First-principles data

We ran GGA-PBEsol on a (001)-oriented surface of B20 nickel monosilicide in P2₁3, no. 198 (thickness t = 4.5 Å) (remark: doubtful: it includes the strain energy of another functional's geometry) and found that its specific surface energy is 1.43 J m-2.
When a (001)-oriented surface of C54-titanium disilicide (thickness t = 6.4 Å) is calculated with GGA-PBE, the specific surface energy is 1.91 J m-2.
Experimentally, Ti (phase not stated) has a mean surface energy of 1.7 J/m² (high temperature, printed temperature unit doubtful). When a (0001)-oriented surface of ω-titanium (thickness t = 9.3 Å) is calculated with r²SCAN, the specific surface energy is 2.04 J m-2.
We ran GGA-PBE on the (100) surface of HfPtGe2 in Pmn21 (5.7 Å film) (remark: doubtful: it includes the strain energy of another functional's geometry) and found that its specific surface energy is 1.23 J m-2.
When a (110)-oriented surface of tetra-auricupride (CuAu) (thickness t = 8.1 Å) is calculated with GGA-PBEsol (remark: doubtful: it includes the strain energy of another functional's geometry), the specific surface energy is 1.49 J m-2.
We ran SevenNet-0 (machine-learned potential) on a (112̄0)-oriented surface of Al₃NiPt in P3m1, no. 156 (thickness t = 6.2 Å) and found that its specific surface energy is 1.15 J m-2.
When the (110) surface of zircon-type LuPO4 in I41/amd (7.2 Å film) is calculated with PBE+D3 (remark: doubtful: it includes the strain energy of another functional's geometry), the specific surface energy is 1.27 J m-2.
When a (100)-oriented surface of zirconium silicon sulfide (ZrSiS) in P4/nmm, no. 129 (thickness t = 3.5 Å) is calculated with GGA-PBEsol, the specific surface energy is 1.25 J m-2.
We ran revPBE on a (110)-oriented surface of InAgTi₂ in P4mm, no. 99 (thickness t = 7.0 Å) (remark: doubtful: it includes the strain energy of another functional's geometry) and found that its specific surface energy is 1.07 J m-2.
We ran GGA-PBE on the (100) surface of TiWTe8 in P422 (6.4 Å film) (remark: doubtful: it includes the strain energy of another functional's geometry) and found that its specific surface energy is 0.05 J m-2.
When a (100)-oriented surface of BiCuOTe in P4/nmm, no. 129 (thickness t = 4.0 Å) is calculated with GGA-PBEsol, the specific surface energy is 0.39 J m-2.
When the (11-20) surface of ilmenite-type MgSnO3 in R-3 (10.7 Å film) is calculated with GGA-PBE, the specific surface energy is 1.42 J m-2.